| compound | symmetry | case | method | remark | result |
|---|---|---|---|---|---|
| the reaction CH3OH* → CH2OH* + H* on Mo(321) precovered with 1.8 acac per nm² | - | 1.67 nm² cell, acac: acetylacetonate | r2SCAN+rVV10//rev-vdW-DF2 | the same calculation in rev-vdW-DF2 missed its lab check on clean surfaces' barriers; the layer has a lower arrangement that the search missed; any barrier to entering the layer is left out | energy of the transition state relative to the gas-phase reactant -0.50 eV |
| amorphous phase of In-Ga-Zn-O with 1:2:1 cation stoichiometry | - | Ga atom (bonded to 4 O; 3.81 Å from the defect) at an O vacancy holding one H (charge -1; as H on metal; the missing O was bonded to 2 In, 1 Ga and 1 Zn; nearest metals Zn at 1.9 Å, In at 2.3 Å, In at 2.3 Å, Ga at 2.5 Å and In at 3.4 Å) | LAK on r2SCAN geometries | such values missed their lab check; a learned potential made the glass; it may ionize in a larger cell; metals trap two of the electrons, and in HSE06 such forms are almost never as stable as charge +1 | quadrupole coupling C_Q of ⁷¹Ga 12.6 MHz |
| self-trapped holes (a peroxide at charge +2) in amorphous In-Ga-Zn oxide (In:Ga:Zn = 4:2:3) | - | E<sub>F</sub> at the CBM, relative to the defect-free film | r2SCAN | a learned potential made the glass; not checked against measurements, and a related check on crystals missed | standard deviation over sites at the top of the valence band of the formation energy (charge +2) 0.32 eV |
| amorphous Ga-Zn oxide (Ga:Zn = 1:2) | - | O atom (bonded to 1 Ga and 3 Zn; 3.29 Å from the defect) at interstitial H (charge +1; as a hydroxyl; nearest metals Zn at 2.5 Å, Zn at 2.5 Å, Zn at 2.5 Å, Zn at 2.8 Å and Zn at 2.8 Å) | HSE06 on r2SCAN geometries | such values missed their lab check; a learned potential made the glass; the sign means little, as η is near 1 | quadrupole coupling C_Q of ¹⁷O -3.64 MHz |
| an adlayer of tmeda on Al-terminated NiAl(100) | - | 1.49 nm² cell, tmeda: tetramethylethylenediamine | rev-vdW-DF2 | - | work function (0.7 per nm²) 2.94 eV; mean Bader charge per adsorbate (0.7 per nm²) -0.36 e; work function (1.3 per nm²) 2.12 eV; mean Bader charge per adsorbate (1.3 per nm²) -0.44 e; work function (2.7 per nm²) 1.88 eV; mean Bader charge per adsorbate (2.7 per nm²) -0.24 e |
| CH<sub>3</sub> on Ru(10-15) with 8.9 preadsorbed O atoms per nm² | - | surface cell area 1.35 nm² | r2SCAN+rVV10//rev-vdW-DF2 | the same calculation in rev-vdW-DF2 missed its lab check on clean surfaces; the layer rearranges into a higher form than its reference, and a lower one may exist; the search may have missed a lower arrangement of the layer | adsorption energy (negative if bound) -2.00 eV; change in adsorption energy from the clean surface (positive if weaker) 0.60 eV |
| GaN | - | Li<sub>Ga</sub>-S<sub>N</sub>, charge -1, atom: S with 1 Li at 2.22 Å and 3 Ga at 2.22 to 2.23 Å, part of the defect | r2SCAN ΔSCF | such values missed their lab check, which had only other elements | core-level S 2p binding-energy shift (relative to S on N's site at charge +1) -1.36 eV; initial-state part of the S 2p shift (relative to S on N's site at charge +1) -1.43 eV; final-state (screening) part of the S 2p shift (relative to S on N's site at charge +1) 0.07 eV |
| FE PbTiO<sub>3</sub> (tetragonal, P4mm, (001) orientation) between the Ru-terminated faces of two RuAl(001) electrodes shorted together | - | TiO<sub>2</sub>-terminated bottom, PbO-terminated top, 16 cation monolayers, CsCl-prototype RuAl electrodes strained to match the film, abrupt single-domain supercell, polarization pointing toward the bottom electrode | LDA on r2SCAN+rVV10 geometries | the same calculation in HSE06 missed its lab check; the electrode is strained by up to 8.0%; carriers spilled into the film in r2SCAN+rVV10, so barriers and fields reflect a pinned band edge, not the interface | electron barrier (interface that the polarization points away from) 0.25 eV; electron barrier (interface that the polarization points toward) -0.24 eV; hole barrier (interface that the polarization points away from) 1.37 eV; hole barrier (interface that the polarization points toward) 1.85 eV |
| post-reaction complex of the gas-phase protolysis RhF<sub>6</sub> + CH<sub>3</sub>C(O)OH → Rh(CH<sub>3</sub>C(O)O)F<sub>5</sub> + HF | - | spin multiplicity 4 | ωB97M-V//ωB97X-D3(BJ) | not checked against measurements | enthalpy at 298 K relative to the separated reactants -144.8 kJ/mol |
| rock-salt PbSe | Fm-3m | interstitial O, in the growth that favours it most, with chemical potentials relative to the elements of -1.49 eV for O | r2SCAN+rVV10 with HSE06 band edges | a lower state may be missing; not checked against measurements | formation energy with Fermi level at valence band top (charge 0) 1.27 eV; formation energy with Fermi level at valence band top (charge -2) 1.56 eV; formation energy with Fermi level in mid gap 0.84 eV |
| the gas-phase ligand exchange ZrF4 + BCl3 → ZrClF3 + BCl2F | - | - | ωB97X-D3(BJ) | - | transition-state entropy at 298 K and 1 bar (relative to the separated reactants, singlet path, step 1 of 2) -145.2 J/(mol K); zero-point contribution to the transition-state enthalpy (relative to the separated reactants, singlet path, step 1 of 2) 1.1 kJ/mol |
| 4H-SiC | P6<sub>3</sub>mc | Ir<sub>Si</sub> center, 4H polytype, charge 0, spin 1/2, on the hexagonal site of Si, about Cs symmetry, nucleus: Si with 4 C at 1.88 to 1.89 Å, 3.11 Å from the atom with the most spin | HSE06 | - | net spin on the atom (in its Voronoi cell) 0.024 electrons; net s spin on the atom (in its PAW sphere) 0.003 electrons; net p spin on the atom (in its PAW sphere) 0.003 electrons; net d spin on the atom (in its PAW sphere) 0.004 electrons |
| m-ZrO<sub>2</sub> | - | Sr<sub>Zr</sub>-H<sub>i</sub>, lowest-energy configuration for each charge state | DD-r2SCAN | not checked against measurements | relaxation volume (charge -1, Fermi level at the valence band top) 17.8 Å³; relaxation volume (charge -1, Fermi level at the conduction band bottom) 17.5 Å³; slope of the formation energy with tensile biaxial strain in the (001) plane (charge -1, Fermi level at the valence band top) -309 meV/%; slope of the formation energy with tensile strain under uniaxial stress along [100] (charge -1, Fermi level at the valence band top) -161 meV/% |
| ZrI<sub>4</sub> on Al-terminated D0₂₃-ZrAl<sub>3</sub>(110) | - | - | rev-vdW-DF2 | - | zero-point energy change on adsorption 0.01 eV; net Bader charge on the adsorbate -1.17 e; work function change on adsorption (one adsorbate per 1.47 nm²) 0.08 eV; highest harmonic wavenumber of the adsorbate 175 cm-1 |
| a-InZnO (In:Zn = 1:2) | - | In atom (bonded to 6 O; 3.80 Å from the defect) at interstitial H (charge -1; as H on metal; nearest metals Zn at 1.6 Å, In at 1.9 Å, Zn at 2.1 Å, Zn at 2.6 Å and Zn at 3.2 Å) | r2SCAN | such values missed their lab check, which had only other elements; a learned potential made the glass; usually not the lowest form at this charge | quadrupole coupling C_Q of ¹¹⁵In 160 MHz; field-gradient asymmetry η 0.29 |
| a P vacancy with added F near the interface of pseudomorphic In0.5Ga0.5As on InP(001) | - | 2.3 Å into the InP from interface 1 | HSE06 | one site in one model; one charge is only metastable; includes a wider rearrangement of the stack; its depth differs with its charge; this method missed its lab check | transition level above valence band of In0.5Ga0.5As (0/-1) 1.27 eV; transition level above valence band of In0.5Ga0.5As (0/-2) 1.18 eV; transition level above valence band of In0.5Ga0.5As (-1/-2) 1.10 eV |